Calculated properties

Crystal  Symmetry  Functional  Remark  Result
Mg₃Sc₆Hf₂Ti  Cmmm, #65  GGA-PBEsol  doubtful: it relaxed to a cell whose proportions differ from the given one's by over 8%  cell volume per atom 22.2 Å^3/atom
RhPt₃  Pmmm, #47  GGA-PBEsol  -  electron-phonon coupling constant λ 0.538; mean free path of electrons at 300 K 4.494 nm
NaSbN2  R-3m  PET-OMAD-S (machine-learned potential)  -  B0 104 GPa
MgZrN₂  R3̄m, #166  r2SCAN-L  -  cell volume per atom 11.4 Å^3/atom